Q: What does HSE06 give for H interstitial near the Si(001) interface with HfO2 (3.7 Å into the Si from interface 1, the upper (001) face of Si against HfO2, bonded to 2 Si at charge +1, bonded to 1 Si at charge -1) (remark: one site in one model)?
A: The net spin magnetic moment in charge state 0 is 1 μB, the closest-neighbor bond length of the H atom, to Si, charge state 0 is 1.622 Å, the IAO charge of the H atom, charge state 0 is -0.11 e and the maximum on-site spin moment from Hirshfeld partitioning, on Si, charge state 0 is 0.25 μB.

Task: estimate the transition-state theory on r²SCAN+rVV10 result for the reaction MoCl5 → MoCl4* + Cl* on clean Pt(111) surface (1.07 nm² cell, gas at 10 Pa) (remark: this method missed its lab check on sticking probabilities; its electronic state is in doubt).
Answer: log10(k_rev/s⁻¹) at 250 °C 9.5